First-principles data

At the RPBE level, Zr3Ni2CuSn3 (Imm2, No. 44) (remark: −0.42 eV and −0.45 eV on other faces) shows an E_ad of H using RPBE of -0.90 eV.
At the RPBE level, the Pt8Cu7In3(331) surface (Cmmm, No. 65) shows an E_ad of H using RPBE of -0.43 eV.
According to RPBE, the (112) surface of FeCo5Ge2 (P4/mmm) has an E_ad of H using RPBE of -0.54 eV, a DFT-RPBE OH adsorption energy of -0.15 eV and a RPBE adsorption energy difference ΔE_H − ΔE_OH of -0.39 eV.
According to RPBE, the RhPt3Sb4(001) surface (P2/m, No. 10) (slab: large) has an E_ad of H using RPBE of -0.05 eV, an E_ad of S using RPBE of 0.12 eV and a RPBE adsorption energy of H relative to that of S of -0.16 eV.
According to RPBE, the NiIrSi4(101) surface (P4/mmm, No. 123) (slab: large) has an E_ad of H using RPBE of 0.04 eV.
At the RPBE level, the Cu12Co2Te13(001) surface (P1, No. 1) (slab: large) shows an E_ad of H using RPBE of -0.21 eV, an E_ad of S using RPBE of -1.36 eV and a RPBE adsorption energy of H relative to that of S of 1.15 eV.
According to RPBE, the LaCu4P2(10-17) surface (R-3m, No. 166) (remark: relaxed again to a volume 11% larger than its try's) has an E_ad of H using RPBE of -0.46 eV, a DFT-RPBE CH3 adsorption energy of 0.84 eV and a RPBE adsorption energy difference ΔE_H − ΔE_CH3 of -1.29 eV.
At the RPBE level, the MnPt4(001) surface (C2/m, No. 12) shows an E_ad of H using RPBE of -0.23 eV.
According to RPBE, the gamma′-Ni3Ga(111) surface (slab: large) has an E_ad of H using RPBE of -0.65 eV, an E_ad of Cl using RPBE of -1.12 eV and a RPBE adsorption energy of H relative to that of Cl of 0.47 eV.
According to RPBE, the ordered RhIn0.8Al0.2(010) surface (Cmmm, No. 65) has an E_ad of H using RPBE of -0.21 eV.
At the RPBE level, BaTiN2 (Pbca, No. 61) shows an E_ad of H using RPBE of -0.70 eV.
According to RPBE, the Ag30Cu4Te3I32(001) surface (P2, No. 3) (slab: large) has an E_ad of H using RPBE of 0.86 eV, a DFT-RPBE CO adsorption energy of -0.47 eV and a RPBE adsorption energy difference ΔE_H − ΔE_CO of 1.33 eV.
At the RPBE level, the Nb3MoPdHg3C2(0001) surface (P-3m1, No. 164) (slab: large) shows an E_ad of H using RPBE of 0.30 eV, a DFT-RPBE CO adsorption energy of -0.70 eV and a RPBE adsorption energy difference ΔE_H − ΔE_CO of 1.00 eV.
According to RPBE, the ScNiPd4Pt8(12-1) surface (P-1, No. 2) has an E_ad of H using RPBE of -0.50 eV, a DFT-RPBE OH adsorption energy of -0.30 eV and a RPBE adsorption energy difference ΔE_H − ΔE_OH of -0.19 eV.
According to RPBE, the LiNiSi(001) surface (P4/nmm, No. 129) has an E_ad of H using RPBE of 0.05 eV, a DFT-RPBE CO adsorption energy of -0.28 eV and a RPBE adsorption energy difference ΔE_H − ΔE_CO of 0.33 eV.
At the RPBE level, Pt3Te8 (R-3, No. 148) (remark: relaxed again to a volume 8% larger than its try's) shows an E_ad of H using RPBE of 0.02 eV.
According to RPBE, the Pd2IrAsTe2(001) surface (Pnma, No. 62) (slab: large) has an E_ad of H using RPBE of -0.13 eV, an E_ad of S using RPBE of 0.08 eV and a RPBE adsorption energy of H relative to that of S of -0.21 eV.
According to RPBE, the Ca16Bi12Sc15NbS20(01-18) surface (R3m, No. 160) has an E_ad of H using RPBE of 0.03 eV.
According to RPBE, the AuAlS2(010) surface (Pna2_1, No. 33) (remark: relaxed again to a b axis 7% longer than its try's) has an E_ad of H using RPBE of 0.73 eV.
At the RPBE level, the Hf2Ni2Pd3Pt(001) surface (Cm, No. 8) (slab: large) shows an E_ad of H using RPBE of -0.57 eV, a DFT-RPBE CO adsorption energy of -1.14 eV and a RPBE adsorption energy difference ΔE_H − ΔE_CO of 0.58 eV.
At the RPBE level, the Mg18Ni8ZnGaSb8Te12(001) surface (Pm, No. 6) shows an E_ad of H using RPBE of -0.21 eV.
At the RPBE level, the LiNi4CoO6(131) surface (C2/m, No. 12) shows an E_ad of H using RPBE of -0.33 eV.
According to RPBE, the (10-11) surface of Co3IrGe3Sb6Se3 (R-3) has an E_ad of H using RPBE of -0.45 eV.
According to RPBE, the Lu5Sb2Te2(001) surface (I4/mmm, No. 139) (slab: large) has an E_ad of H using RPBE of 0.00 eV, a DFT-RPBE CO adsorption energy of -0.60 eV and a RPBE adsorption energy difference ΔE_H − ΔE_CO of 0.61 eV.
At the RPBE level, the Sc2Hf5Zr3C5N5(010) surface (P2/c, No. 13) (slab: large) shows an E_ad of H using RPBE of 0.54 eV.
At the RPBE level, the Cu3Au-type VPt3(111) surface (slab: large) shows an E_ad of H using RPBE of -0.32 eV, a DFT-RPBE CO adsorption energy of -1.15 eV and a RPBE adsorption energy difference ΔE_H − ΔE_CO of 0.83 eV.
At the RPBE level, the YRu2B2(111) surface (Fddd, No. 70) (slab: large) shows an E_ad of H using RPBE of -0.79 eV, an E_ad of N using RPBE of -0.99 eV and a RPBE adsorption energy of H relative to that of N of 0.19 eV.
According to RPBE, Mg3Ni2Sn (Fd-3m) has an E_ad of H using RPBE of -0.45 eV.
At the RPBE level, the Pd3Se8(10-11) surface (R-3, No. 148) (slab: large) shows an E_ad of H using RPBE of 0.05 eV, a DFT-RPBE OOH adsorption energy of 4.27 eV and a RPBE adsorption energy difference ΔE_H − ΔE_OOH of -4.22 eV.
At the RPBE level, the NiPd3(0001) surface (P-3m1, No. 164) (slab: large) shows an E_ad of H using RPBE of -0.29 eV, an E_ad of S using RPBE of -1.00 eV and a RPBE adsorption energy of H relative to that of S of 0.70 eV.
According to RPBE, the Mg2Ti3Pd17Au6(001) surface (P4/mmm, No. 123) has an E_ad of H using RPBE of -0.30 eV, a DFT-RPBE OH adsorption energy of 0.64 eV and a RPBE adsorption energy difference ΔE_H − ΔE_OH of -0.94 eV.
At the RPBE level, the Ni17Cd6Sn3(0001) surface (P-3, No. 147) (slab: large) shows an E_ad of H using RPBE of 0.61 eV.